Simulation summary

CoSi<sub>2</sub>(111) (bare, Si-Co-Si termination), inhibitor layer of butanethiol (bound by BuSH → C4H9S* + H*), 1.10 nm² surface unit cell by rev-vdW-DF2//r2SCAN+rVV10 (remark: r2SCAN+rVV10 missed its lab check on layers' densities and losses) -> reaction energy per added molecule (from 0 to 0.9 per nm²) -2.06 eV, reaction energy per added molecule (from 0.9 to 1.8 per nm²) -2.07 eV, reaction energy per added molecule (from 1.8 to 2.7 per nm²) -1.90 eV, reaction energy per added molecule (from 2.7 to 3.6 per nm²) -1.45 eV, reaction energy per added molecule (from 3.6 to 4.6 per nm²) -1.03 eV
amorphous SiO2 with 4.1 OH per nm², inhibitor layer of p-toluidine (bound by toluidine + OH* → C7H8N* + H2O), 1.45 nm² cell by optB88-vdW//r2SCAN+rVV10 (remark: r2SCAN+rVV10 missed its lab check on layers' densities and losses; one patch of a glass that a learned potential made; the slab has a lower form; this layer may not form) -> reaction energy per added molecule (from 0 to 0.7 per nm²) -0.11 eV, reaction energy per added molecule (from 0.7 to 1.4 per nm²) -0.07 eV, reaction energy per added molecule (from 1.4 to 2.1 per nm²) -0.04 eV, reaction energy per added molecule (from 2.1 to 2.8 per nm²) 0.04 eV
clean (100) surface of TiN, inhibitor layer of acetylacetone (enol) (bound by Hacac → C5H7O2* + ½ H2), 1.78 nm² surface unit cell by RPBE//r2SCAN+rVV10 (remark: r2SCAN+rVV10 missed its lab check on layers' densities and losses; its electronic state is in doubt) -> reaction energy per added molecule (from 0 to 0.6 per nm²) -0.86 eV, reaction energy per added molecule (from 0.6 to 1.1 per nm²) -0.82 eV, reaction energy per added molecule (from 1.1 to 1.7 per nm²) -0.81 eV, reaction energy per added molecule (from 1.7 to 2.2 per nm²) -0.81 eV, reaction energy per added molecule (from 2.2 to 2.8 per nm²) -0.23 eV, reaction energy per added molecule (from 2.8 to 3.4 per nm²) 0.89 eV
pristine Mo(110), inhibitor layer of butylamine (bound by BuNH2 → C4H10N* + ½ H2), 1.54 nm² surface unit cell by RPBE//r2SCAN+rVV10 (remark: r2SCAN+rVV10 missed its lab check on layers' densities and losses) -> reaction energy per added molecule (from 3.9 to 4.6 per nm²) -0.25 eV, reaction energy per added molecule (from 4.6 to 5.2 per nm²) 0.71 eV, reaction energy per added molecule (from 5.2 to 5.9 per nm²) 0.88 eV, reaction energy per added molecule (from 5.9 to 6.5 per nm²) 2.66 eV
bare Cu(111), ordered monolayer of the carboxylic acid C7HF5O2 (R-COOH → RCOO* + ½ H2, R = pentafluorophenyl) by r2SCAN+rVV10 on rev-vdW-DF2 geometries (remark: not checked against measurements; a small difference, which magnifies errors) -> reaction energy per added molecule (on going from 2.60 to 3.04 per nm², negative if favourable) -2.2 eV, reaction energy per added molecule (on going from 3.04 to 3.64 per nm², negative if favourable) -1.8 eV
uncoated Cu<sub>2</sub>O(111) substrate, ordered monolayer of the carboxylic acid C12H24O2 (R-COOH → RCOO* + H*, R = undecyl, H* on a surface anion) by rev-vdW-DF2 (remark: not checked against measurements; a non-stoichiometric surface may be more stable; a small difference, which magnifies errors; at one density or more, not every molecule is bonded to the surface; at one density or more, protons moved, so the layer isn't quite the equation's product; at one density or more, includes a rearrangement of the surface) -> reaction energy per added molecule (on going from 3.23 to 4.84 per nm², negative if favourable) -1.7 eV
clean gold (111) surface, ordered monolayer of the thiol C12H10S (R-SH → RS* + ½ H2, R = biphenyl-4-yl) by rev-vdW-DF2 (remark: not checked against measurements; without the metal adatoms that real thiolates bind; without the herringbone reconstruction; a small difference, which magnifies errors) -> reaction energy per added molecule (on going from 3.43 to 3.92 per nm², negative if favourable) -0.3 eV, reaction energy per added molecule (on going from 3.92 to 4.58 per nm², negative if favourable) -0.3 eV
amorphous Al2O3 with 7.2 OH per nm², inhibitor layer of (tert-butyl)(dimethylamino)dimethylsilane (bound by SiMe2(tBu)(NMe2) + H* → SiC6H15* + C2H7N), 1.11 nm² cell by rev-vdW-DF2//r2SCAN+rVV10 (remark: r2SCAN+rVV10 missed its lab check on layers' densities and losses; one patch of a glass that a learned potential made; the slab has a lower form; this layer may not form) -> reaction energy per added molecule (from 0 to 0.9 per nm²) -1.17 eV, reaction energy per added molecule (from 0.9 to 1.8 per nm²) -1.10 eV, reaction energy per added molecule (from 1.8 to 2.7 per nm²) 0.14 eV
pristine Ru(0001), inhibitor layer of 1,3-diisopropylimidazol-2-ylidene (bound by IiPr → C9H15N2* + ½ H2), 1.57 nm² surface unit cell by optB88-vdW//r2SCAN+rVV10 (remark: r2SCAN+rVV10 missed its lab check on layers' densities and losses; its electronic state is in doubt) -> reaction energy per added molecule (from 1.9 to 2.5 per nm²) 0.80 eV
bare W(110), ordered monolayer of the carboxylic acid C9H18O2 (R-COOH → RCOO* + ½ H2, R = octyl) by rev-vdW-DF2 (remark: not checked against measurements; a small difference, which magnifies errors; at one density or more, a carboxylate has bent over, and binds through its carbon too) -> reaction energy per added molecule (on going from 3.54 to 4.04 per nm², negative if favourable) -1.6 eV, reaction energy per added molecule (on going from 4.04 to 4.72 per nm², negative if favourable) -3.0 eV
amorphous Si3N4 with 4.3 NH2 and 4.3 NH per nm², inhibitor layer of hexafluoroacetylacetone (enol) (bound by Hhfac + NH2* → C5HO2F6* + NH3), 1.16 nm² cell by optB88-vdW//r2SCAN+rVV10 (remark: r2SCAN+rVV10 missed its lab check on layers' densities and losses; one patch of a glass that a learned potential made; the slab has a lower form) -> reaction energy per added molecule (from 0 to 0.9 per nm²) -0.80 eV, reaction energy per added molecule (from 0.9 to 1.7 per nm²) -0.88 eV, reaction energy per added molecule (from 1.7 to 2.6 per nm²) -0.01 eV
bare monoclinic WO3(001), ordered monolayer of the thiol C12H10S (R-SH → RS* + H*, R = biphenyl-4-yl, H* on a surface anion) by optB88-vdW on rev-vdW-DF2 geometries (remark: not checked against measurements; a small difference, which magnifies errors; at one density or more, protons moved, so the layer isn't quite the equation's product) -> reaction energy per added molecule (on going from 1.84 to 3.69 per nm², negative if favourable) -1.8 eV
pristine (-111) facet of monoclinic-phase ZrO<sub>2</sub>, ordered monolayer of the phosphonic acid C10H6F17O3P (R-PO(OH)2 → RPO3H* + H*, R = 1H,1H,2H,2H-perfluorodecyl, H* on a surface anion) by BEEF-vdW on rev-vdW-DF2 geometries (remark: not checked against measurements; a small difference, which magnifies errors; at one density or more, protons moved, so the layer isn't quite the equation's product) -> reaction energy per added molecule (on going from 2.25 to 3.38 per nm², negative if favourable) -2.3 eV
H-terminated Si(111) (one H per surface Si atom), ordered monolayer of the alkyne C10H18 (Si-H* + R-C≡CH → Si-CH=CHR*, R = octyl) by BEEF-vdW on rev-vdW-DF2 geometries (remark: not checked against measurements; a small difference, which magnifies errors) -> reaction energy per added molecule (on going from 3.13 to 3.91 per nm², negative if favourable) -2.5 eV, reaction energy per added molecule (on going from 3.91 to 5.21 per nm², negative if favourable) 1.0 eV
bare monoclinic HfO2(-111), ordered monolayer of the sulfonic acid C18H38O3S (R-SO3H → RSO3* + H*, R = octadecyl, H* on a surface anion) by r2SCAN+rVV10 on rev-vdW-DF2 geometries (remark: not checked against measurements; a small difference, which magnifies errors) -> reaction energy per added molecule (on going from 2.29 to 4.58 per nm², negative if favourable) -3.2 eV
clean platinum (111) surface, ordered monolayer of the thiol C18H38S (R-SH → RS* + ½ H2, R = octadecyl) by optB88-vdW on rev-vdW-DF2 geometries (remark: not checked against measurements; a small difference, which magnifies errors) -> reaction energy per added molecule (on going from 3.75 to 4.28 per nm², negative if favourable) -3.0 eV, reaction energy per added molecule (on going from 4.28 to 5.00 per nm², negative if favourable) -2.3 eV